acid hydrolysis of the Si–N bond in the silicon nitride cluster model Si(NH2)2(OH)-NHSiH3 by H3O⁺ in aqueous solution, 4 further explicit waters, etchant at 1 mol/L, associative path / ωB97M-V/C-PCM//B3LYP-D4 (remark: this method missed its lab check; in ωB97M-V/SMD it lies below a neighboring minimum, so is no barrier from that side) / Gibbs energy of the second transition state relative to the separated reactants (H transfer, 25 °C) -15.9 kJ/mol / Gibbs energy of the third transition state relative to the separated reactants (2 H transfers, 25 °C) -9.6 kJ/mol
aqueous Si-Ge scission with the HF/H3O⁺ pair as the etchant (SiH2(GeH3)-GeH3 cluster for SiGe), 3 further explicit waters, etchant at 1 mol/L, its parts already together, associative path / ωB97M-V/SMD//B3LYP-D4 (remark: this method missed its lab check; no saddle was found, so a constrained structure stands in for it; in ωB97M-V/SMD it lies below a neighboring minimum, so is no barrier from that side) / Gibbs energy of the second transition state relative to the separated reactants (Si-Ge breaks, 25 °C) 128.1 kJ/mol
aqueous Si-N scission with the H3PO4/H3O⁺ pair as the etchant (Si(CH3)(OH)2-NHSiH3 cluster for SiCN), 3 further explicit waters, etchant at 1 mol/L, its parts already together, associative path / LC-ωPBE-D3(BJ)/SMD//B3LYP-D4 (remark: this method missed its lab check; in ωB97M-V/SMD it lies below a neighboring minimum, so is no barrier from that side) / Gibbs energy of the second transition state relative to the separated reactants (Si-N breaks, 25 °C) 13.5 kJ/mol
aqueous cleavage of the Si-O bond of Si(OH)3-OB(OH)3⁻ (a cluster model of borosilicate glass) by F⁻ with NH4⁺, 3 further explicit waters, etchant at 1 mol/L, its parts already together, associative path / LC-ωPBE-D3(BJ)/SMD//B3LYP-D4 (remark: this method missed its lab check; in ωB97M-V/SMD it lies below a neighboring minimum, so is no barrier from that side) / Gibbs energy of the second transition state relative to the separated reactants (H transfer, 25 °C) 39.3 kJ/mol
the aqueous cleavage of the Hf-O bond of Hf(OH)3-OZr(OH)3 (a cluster model of doped or mixed HfO2) by HCl, 3 further explicit waters, etchant at 1 mol/L, its parts already together, a path on which the metal first binds the new group / PBE0-D3(BJ)/SMD//B3LYP-D4 (remark: this method missed its lab check; includes the metal's uptake of water; the metal may hold too few waters; forms with a further bridge, which can be much lower, were left out) / Gibbs energy of the second transition state relative to the separated reactants (Hf-O breaks, 25 °C) -51.7 kJ/mol
the aqueous cleavage of the Si-Ge bond of SiH-Ge at a corner of a ten-atom cage cut from silicon and capped with H, as on a (111) face, with Si elsewhere (a cluster model of SiGe) by water, 3 further explicit waters, in pure water, associative path / ωB97M-V/SMD//B3LYP-D4 (remark: this method missed its lab check; no saddle was found, so a constrained structure stands in for it) / Gibbs energy of the second transition state relative to the separated reactants (Si-Ge breaks, 25 °C) 115.8 kJ/mol
Ti-O bond breaking by HF(aq) in TiO2 modeled as a Ti(OH)F2-OTi(OH)3 cluster, 3 further explicit waters, etchant at 1 mol/L, a path on which the metal first binds the new group / r2SCAN-D4/SMD//B3LYP-D4 (remark: this method missed its lab check; no saddle was found, so a constrained structure stands in for it; includes the metal's uptake of water; the metal may hold too few waters; forms with a further bridge, which can be much lower, were left out) / Gibbs energy of the second transition state relative to the separated reactants (Ti-O breaks, 25 °C) 10.6 kJ/mol
attack by H2O2, with retention of its O–O bond, that ruptures the Sn–O bond of a Sn(OH)3-OSn(OH)3 cluster representing SnO2 in aqueous medium, 3 further explicit waters, etchant at 1 mol/L, a path on which the metal first binds the new group / ωB97M-V/C-PCM//B3LYP-D4 (remark: this method missed its lab check; in ωB97M-V/SMD it lies below a neighboring minimum, so is no barrier from that side; includes the metal's uptake of water; the metal may hold too few waters; forms with a further bridge, which can be much lower, were left out) / Gibbs energy of the second transition state relative to the separated reactants (H transfer, 25 °C) -84.1 kJ/mol
HF-mediated Si–N bond cleavage in the Si(NHSiH3)2(NH2)-NHSiH3 cluster model of SiN_x in water, 3 further explicit waters, etchant at 1 mol/L, associative path / ωB97M-V/SMD//B3LYP-D4 (remark: this method missed its lab check; in ωB97M-V/SMD it lies below a neighboring minimum, so is no barrier from that side) / Gibbs energy of the second transition state relative to the separated reactants (2 H transfers, 25 °C) 24.3 kJ/mol
the aqueous cleavage of the Si-Ge bond of SiH2(GeH3)-GeH3 (a cluster model of SiGe) by F⁻, 1 further explicit water, etchant at 1 mol/L, associative path / LC-ωPBE-D3(BJ)/SMD//B3LYP-D4 (remark: this method missed its lab check; no saddle was found, so a constrained structure stands in for it; with so few waters the separated reactants lie too high, so the etchant seems too reactive) / Gibbs energy of the second transition state relative to the separated reactants (Si-Ge breaks, 25 °C) 50.3 kJ/mol / Gibbs energy of the third transition state relative to the separated reactants (Si-O forms, 25 °C) 58.1 kJ/mol
Si-O bond breaking by H2O, with assistance from H3PO4, in the water-solvated SiH(GeH3)2-OH cluster model of SiGe, 3 further explicit waters, etchant at 1 mol/L, associative path / LC-ωPBE-D3(BJ)/SMD//B3LYP-D4 (remark: this method missed its lab check; in ωB97M-V/SMD it lies below a neighboring minimum, so is no barrier from that side) / Gibbs energy of the second transition state relative to the separated reactants (Si-O breaks and H transfer, 25 °C) 55.9 kJ/mol
In-As hydrolysis step in acidic wet etching of InAs (modeled by the In(OH)2(H2O)-AsH2 cluster) with aqueous H3O⁺, 6 further explicit waters, etchant at 1 mol/L, hydrolysis / ωB97M-V/C-PCM//B3LYP-D4 (remark: this method missed its lab check; the vibrations don't confirm a saddle; includes the metal's uptake of water; the metal may hold too few waters) / Gibbs energy of the second transition state relative to the separated reactants (In-As breaks, 25 °C) -3.4 kJ/mol
aqueous-phase HCl attack cleaving the Ti–N linkage of the Ti(OH)3-NHTi(OH)3 cluster representing an oxidized titanium nitride surface, 3 further explicit waters, etchant at 1 mol/L, its parts already together, a path on which the metal first binds the new group / ωB97M-V/SMD//B3LYP-D4 (remark: this method missed its lab check; no saddle was found, so a constrained structure stands in for it; includes the metal's uptake of water; the metal may hold too few waters; forms with a further bridge, which can be much lower, were left out) / Gibbs energy of the second transition state relative to the separated reactants (Ti-N breaks, 25 °C) -42.3 kJ/mol
the aqueous cleavage of the Si-N bond of Si(OH)3-N(SiH3)2 (a cluster model of silicon nitride) by water (helped by acetic acid), 3 further explicit waters, etchant at 1 mol/L, associative path / ωB97M-V/C-PCM//B3LYP-D4 (remark: this method missed its lab check; in ωB97M-V/SMD it lies below a neighboring minimum, so is no barrier from that side) / Gibbs energy of the second transition state relative to the separated reactants (Si-N breaks and H transfer, 25 °C) 47.4 kJ/mol
HO2⁻-induced Si–O scission in Si(OSiH3)2(OH)-OH (a cluster mimicking SiO2) in aqueous medium via a pathway that preserves the reagent's O–O bond, 3 further explicit waters, etchant at 1 mol/L, associative path / PBE0-D3(BJ)/SMD//B3LYP-D4 (remark: this method missed its lab check; in ωB97M-V/SMD it lies below a neighboring minimum, so is no barrier from that side) / Gibbs energy of the second transition state relative to the separated reactants (H transfer, 25 °C) 41.7 kJ/mol
the aqueous cleavage of the Si-As bond of SiH2(OH)-AsH2 (a cluster model of arsenic-doped silicon) by HF2⁻ with NH4⁺, 3 further explicit waters, etchant at 1 mol/L, its parts already together, associative path / PBE0-D3(BJ)/SMD//B3LYP-D4 (remark: this method missed its lab check; in ωB97M-V/SMD it lies below a neighboring minimum, so is no barrier from that side) / Gibbs energy of the second transition state relative to the separated reactants (Si-As breaks and H transfer, 25 °C) 37.1 kJ/mol